Simulation summary

Within HSE06 on r2SCAN+rVV10 geometries, In:ZrO2 in the antipolar Pbca phase, 6.25 cation% In, with compensating V_O on 1.56% of O sites (epitaxial constraint: polar phase (111), biaxial strain 0%, orientation of lowest energy for this phase, 1 SQS, Zr30In2O63) (remark: not checked against measurements) is found to have a HOMO energy relative to the polar Pca2_1 film, anion-aligned of -0.10 eV and an anion-aligned conduction band edge, with the polar Pca21 film's conduction band edge as zero of -0.10 eV.
Within HSE06 on r2SCAN+rVV10 geometries, antipolar orthorhombic (Pbca) HfO2 with Al on 12.5% of the cation sites and compensating vacancies on 3.12% of the O sites (clamped to the polar phase's (001) plane at -2% biaxial strain, in its own lowest orientation, one quasi-random Hf28Al4O62 cell) (remark: not checked against measurements; a more distorted form of the stress-free polar phase is lower) is found to have a HOMO energy relative to the polar Pca2_1 film, anion-aligned of 0.03 eV and an anion-aligned conduction band edge, with the polar Pca21 film's conduction band edge as zero of 0.07 eV.
HfO2, polar orthorhombic Pca21 structure, O sublattice 3.12% vacant with no charge compensation (constrained to polar-phase (111) (ε_biaxial = +2%), own most stable orientation, Hf32O62 per cell) was studied in HSE06 on r2SCAN+rVV10 geometries (remark: not checked against measurements), where its HOMO energy relative to the polar Pca2_1 film, anion-aligned equals 0.01 eV and its anion-aligned conduction band edge, with the polar Pca21 film's conduction band edge as zero equals 0.00 eV.
polar orthorhombic (Pca21) ZrO2 with Lu on 6.25% of the cation sites and compensating vacancies on 1.56% of the O sites (clamped to the polar phase's (001) plane at 0% biaxial strain, in its own lowest orientation, one quasi-random Zr30Lu2O63 cell) was studied in HSE06 on r2SCAN+rVV10 geometries (remark: not checked against measurements), where its HOMO energy relative to the polar Pca2_1 film, anion-aligned equals 0.00 eV and its anion-aligned conduction band edge, with the polar Pca21 film's conduction band edge as zero equals 0.00 eV.
Within HSE06 on r2SCAN+rVV10 geometries, non-polar orthorhombic (Pbcn) HfO2 with Y on 6.25% of the cation sites and Nb on 6.25% of the cation sites (clamped to the polar phase's (001) plane at 0% biaxial strain, in its own lowest orientation, one quasi-random Hf28Y2Nb2O64 cell) (remark: not checked against measurements) is found to have a HOMO energy relative to the polar Pca2_1 film, anion-aligned of -0.33 eV and an anion-aligned conduction band edge, with the polar Pca21 film's conduction band edge as zero of 0.09 eV.
Within HSE06 on r2SCAN+rVV10 geometries, ZrO2, polar orthorhombic Pca21 structure, O sublattice 3.12% vacant with no charge compensation (constrained to polar-phase (111) (ε_biaxial = +2%), own most stable orientation, Zr32O62 per cell) (remark: not checked against measurements) is found to have a HOMO energy relative to the polar Pca2_1 film, anion-aligned of 0.00 eV and an anion-aligned conduction band edge, with the polar Pca21 film's conduction band edge as zero of 0.00 eV.